{"compound": "Pd(110) surface carrying 4.7 adsorbed chlorine atoms per nm², with no termination before adsorption", "system": "reaction 1/2 Cl2(g) → Cl(surface), surface area of 0.86 nm² per cell", "method": "r2SCAN+rVV10", "remark": "this method missed its lab check; its electronic state is in doubt; r2SCAN+rVV10's magnetism here may be an artefact", "average reaction energy from zero to this coverage [eV]": -2.14, "ΔEr averaged over the coverage interval starting at 2.3 nm⁻² and ending at this coverage [eV]": -2.09}
{"compound": "a-HfO₂-coated a-InGaZn₄O₇", "system": "Ga atom (bonded to 5 O at 1.86 to 2.00 Å; 5.9 Å into the amorphous InGaZn4O7 from the interface) in a stack", "method": "HSE06 ΔSCF", "remark": "atoms' shifts narrowly missed their lab check; one small model of the interface", "Ga 2p chemical shift from the average binding energy in the bulk-like region of the amorphous InGaZn₄O₇ [eV]": 0.00}